Simulation summary

ωB97M-V/SMD//B3LYP-D4 gives intermediate, Si-C cleavage in Si(OH)₃-CH₃ by OH⁻ (aq), low-k OSG cluster model (no further explicit waters, etchant at 1 mol/L, associative path; at this point: adduct) a Wiberg bond order (WBO) of the silicon–carbon bond to the leaving group of 0.72, a partial charge on the central Si from IAO population analysis of 1.78 e and an intrinsic atomic orbital (IAO) charge of the departing carbon of -0.94 e.
ωB97M-V/SMD//B3LYP-D4 predicts that the second intermediate in the aqueous cleavage of the Si-C bond of SiF3-CH=CH2 (a cluster model of a low-k film, as made or after a plasma) by F⁻ (3 further explicit waters, etchant at 1 mol/L, associative path; at this point: adduct) has a Wiberg bond order (WBO) of the silicon–carbon bond to the leaving group of 0.70, a partial charge on the central Si from IAO population analysis of 1.88 e, an intrinsic atomic orbital (IAO) charge of the departing carbon of -0.57 e and a Wiberg index of the Si–O bond just formed of 0.34.